compound; space group; system; functional; remark; result; measured
BaSrZr2O6; Amm2, #38; +0.5% uniaxial strain along [001]; HSE06@PBE; -; computed bandgap energy 5.1 eV; -
YAgO3; P63cm, #185; at 4 GPa; PET-OMat-S (machine-learned potential); -; average volume per atom 14 Å³/atom; -
Al8C3Si3; Cm, #8; -2% biaxial strain in the (001) plane; DFT-PBE; doubtful; ΔE vs. the undeformed cell 7.980 meV/atom; -
Li3Fe3TeO8; R-3m, #166; -; DFT-PBEsol; -; average volume per atom 10 Å³/atom; -
WMoO6; Imma, #74; at 4.5 GPa; HSE06@PBE; -; computed lowest direct bandgap 1.821 eV; -
diamond cubic Sn; -; +1.6% uniaxial strain along [001]; DFT-PBEsol; -; "volumetric mass density 5.654 g/cm3; average nearest-neighbor distance ⟨dNN⟩ 2.830 Å; shortest bond length from Sn to its first coordination sphere 2.830 Å; largest Sn–ligand distance in the first coordination shell 2.830 Å; average transverse strain -0.530 %"; unstrained Sn (gray tin, Fd-3m): density 5.75 g/cm³
GaBAsSb; R3m, #160; on the lattice of InBAsSb; DFT-PBE; -; lowest optical phonon frequency at Γ (imaginary shown as negative) 75.38 cm^-1; -
InGa3Al2N6; Cm, #8; -0.5% biaxial strain in the (001) plane; DFT-PBE; -; "lattice parameter along the a axis 11.91 Å; lattice constant b 3.223 Å; c lattice constant 7.739 Å; volumetric mass density 5.345 g/cm3; average nearest-neighbor distance ⟨dNN⟩ 1.942 Å; shortest bond length from In to its first coordination sphere 2.100 Å"; -